First-principles data

harmonic transition-state theory on RPBE//rev-vdW-DF2 predicts that the elementary step SiH₃Cl* → Cl* + SiH₃* on an Si-terminated MnP-type RhSi(011) slab (lattice setting b < a < c) carrying 12.6 preadsorbed Si per nm² (1.58 nm² surface supercell) (remark: the surface itself rearranges; the search may have missed a lower arrangement of the layer) has a log10 of the reverse reaction rate per site in s⁻¹ at unit coverages and 300 °C of -2.0.
rev-vdW-DF2 gives an ordered monolayer of the amine C12H27N (R-NH2 → RNH2*, R = dodecyl) on adsorbate-free Ta(110) surface (5.21 molecules/nm², 2 per cell) (remark: this kind of calculation missed its lab check; such tilts were far too large) an average chain tilt angle with respect to the surface normal of 24 degrees.
PBEsol on HSE06 geometries predicts that a defect pair of nitrogen substituting for oxygen and hafnium substituting for lanthanum (N_O–Hf_La) in A-La₂O₃ (S = 1/2 center of charge +1 and roughly C1 symmetry, on the O site coordinated by 6 La at 2.73 Å on average) (remark: this charge is never the stable one) has a net unpaired spin on all hafnium atoms combined of -0.01 electrons, a net unpaired spin on all lanthanum atoms combined of 0.06 electrons, a net unpaired spin on all nitrogen atoms combined of 0.77 electrons and a net unpaired spin on all oxygen atoms combined of 0.18 electrons.
rev-vdW-DF2 predicts that the SiHI₂ adsorbate on the Si termination of TiSi₂(111) (C54 structure) with an existing bromine adlayer of 8.8 atoms nm⁻² (1.36 nm² surface supercell) (remark: the surface itself rearranges; the layer rearranges into a lower form than its reference; an adsorbed state may be short-lived; the layer has a lower arrangement that the search missed; the search may have missed a lower arrangement of the layer; may include a further rebuilding of the surface; the layer is metastable) has a shortest adsorbate-surface Si-Si bond length of 2.44 Å, a r_max(I–Si), adsorbate-internal bonds of 2.49 Å and a Si–H bond length in the adsorbate of 1.49 Å.
DFT (r2SCAN) predicts that a Ga atom (bonded to 4 O; 3.59 Å from the defect) at interstitial H (charge +1; as a hydroxyl; nearest metals Ga at 2.6 Å, In at 2.7 Å, In at 2.7 Å, Zn at 3.2 Å and Ga at 3.2 Å) in amorphous In-Ga-Zn-O (In:Ga:Zn = 2:3:1) (remark: such values missed their lab check; a learned potential made the glass; includes a lasting rearrangement of the glass) has a ⁷¹Ga C_Q of 11.4 MHz and an electric-field-gradient (EFG) asymmetry η of 0.67.
PBEsol on HSE06 geometries gives a defect pair of scandium substituting for aluminum and lithium substituting for aluminum (Sc_Al–Li_Al) in AlN (charge +1, spin 3/2, about Cs symmetry, nucleus: Al with 4 N at 1.87 to 1.89 Å, 5.1 Å from the atom with the most spin, mean of 2 alike) (remark: the isotropic part lacks core polarization) a ²⁷Al isotropic hyperfine coupling constant of -7.48 MHz and an axial part b of the aluminum-27 hyperfine interaction (A∥ = A_iso + 2b) of 0.35 MHz.
DFT (r2SCAN) predicts that cleavage fracture on (111) planes in MgO in Fm3̄m, cubic (split across an interplanar gap of 1.21 Å, exposing oxygen on one face and magnesium on the opposite face) has a rigid decohesion energy at an opening of 0.15 Å of 0.254 J m-2, a rigid decohesion energy at an opening of 0.3 Å of 0.934 J m-2, a rigid decohesion energy at an opening of 0.45 Å of 1.919 J m-2, a rigid decohesion energy at an opening of 0.6 Å of 3.101 J m-2, a rigid decohesion energy at an opening of 0.8 Å of 4.820 J m-2 and a rigid decohesion energy at an opening of 1.05 Å of 6.949 J m-2.
harmonic transition-state theory on r²SCAN+rVV10//rev-vdW-DF2 gives CH₃OH* dissociation into CH₃O* + H* on the Rh(111) surface at an acac coverage of 1.9 nm⁻² (1.57 nm² cell, acac: acetylacetonate) (remark: the same calculation in rev-vdW-DF2 missed its lab check on clean surfaces' barriers; the barrier may be too high, as the path starts above the reactants' lowest state; any barrier to entering the layer is left out; the slab's lower magnetic state isn't used) a base-10 logarithm of the reaction probability per incident gas molecule at 300 °C, if not blocked by the layer of -2.2.
BEEF-vdW on rev-vdW-DF2 geometries gives an ordered monolayer of the thiol C10H5F17S (R-SH → RS* + ½ H2, R = 1H,1H,2H,2H-perfluorodecyl) on bare Al(111) (remark: not checked against measurements; a thicker slab binds a little more weakly; a small difference, which magnifies errors) a differential reaction energy per molecule from 2.42 to 2.90 molecules/nm² (negative = favorable) of -0.9 eV and a differential reaction energy per molecule from 2.90 to 3.63 molecules/nm² (negative = favorable) of -2.5 eV.
ωB97M-V without VV10//ωB97X-D3(BJ) gives gaseous Mn(OH)(hfac) (name: (hexafluoroacetylacetonato)(hydroxo)manganese) a μ_tot of 1.31 D.
transition-state theory on RPBE with r²SCAN+rVV10's prefactor gives a single Pt adatom at a close-packed step of Pt(100) (remark: the same calculation in r2SCAN+rVV10 missed its lab check on barriers; the prefactor is assumed, and may be tenfold off) an exchange rate per path for step descent at 25 °C of 0.00059 s⁻¹, an exchange rate per path for step descent at 100 °C of 0.79 s⁻¹, an exchange rate per path for step descent at 250 °C of 2900 s⁻¹ and an exchange rate per path for step descent at 400 °C of 270000 s⁻¹.
PBE0-D3(BJ)/SMD//B3LYP-D4 gives the aqueous [Si(OH)₃(SiH₂BH₃)]⁻ → [SiH₃(BH₃)]⁻ conversion by H₂O with release of Si(OH)₄ (1 M in pure H2O, no dissociation, no explicit solvent waters) (remark: checked against only a few measurements) a change in Gibbs energy on reaction at 25 °C of -107.0 kJ mol⁻¹.
DFT (r2SCAN) predicts that a substrate-free layer, 0.45 nm thick, parallel to the (101̄1) plane of Ti in P6₃/mmc, hexagonal (4 atomic layers, both surfaces Ti-terminated and cleaved 0.37 Å above the next layer, T = 300 K, transport along [12̄10]) (remark: not checked against measurements; magnetic here, unlike the bulk, perhaps spuriously; very sensitive to the Fermi level) has a ballistic electrical conductance per unit transverse length of 0.300 G₀/nm, a ballistic conductance per unit cross-sectional area of 0.0521 ×10¹⁵ S/m², a specific ballistic conductance (G/A) divided by its bulk value of 0.0851, an electrical conductivity normalized to the bulk value for the same constant relaxation time of 0.0590 and a fraction of the ballistic conductance carried by the more conductive spin channel of 50 %.
DFT (r2SCAN) gives Ru solute at the Rh(111)∥bcc-Ta(110) CSL interface (solute coverage 1 atom per 0.75 nm², 6:5 coincidence cell, 19.5° rotation, Ta strained -0.4% and -2.4%) (remark: not checked against measurements; an idealized interface, with no sites tried inside the Ta) an E_seg at the most favorable segregation site, relative to a substitutional site in bulk Rh (negative if bound) of 0.06 eV.
harmonic transition-state theory on r²SCAN+rVV10//rev-vdW-DF2 predicts that the reaction MoCp(CO)2(NO)* → MoCp(CO)(NO)* + CO* on Mo(321) precovered with 10.8 O per nm² (1.67 nm² surface supercell) (remark: the same calculation in rev-vdW-DF2 missed its lab check on clean surfaces' barriers; may be too fast, as any rise to the separated fragments isn't counted) has a log10 of the forward rate constant in s⁻¹ at 200 °C of 3.0, a log10 of the forward rate constant in s⁻¹ at 300 °C of 4.7, a log10 of the forward rate constant in s⁻¹ at 400 °C of 5.9 and a base-10 logarithm of the reaction probability per incident gas molecule at 300 °C, if not blocked by the layer of 0.0.
r²SCAN+rVV10 gives the band of the Zr-O stretch of O bonded to two Zn and Zr (one mode per cell) at the reacting site before the step O-ZrCl3* + H2O → O-ZrCl2(OH)* + HCl (earlier: ZrCl4 binds at O-H and loses Cl as HCl) on amorphous InGaZnO4 with 6.9 OH per nm² (1.2 nm² cell) (remark: such values missed their lab check in r2SCAN+rVV10; one small patch, and a learned potential made the glass; other bonds also changed, which the equation doesn't show) a harmonic wavenumber of 698 cm⁻¹ and a harmonic wavenumber ν̃ of the deuterated analogue (D instead of H) of 693 cm⁻¹.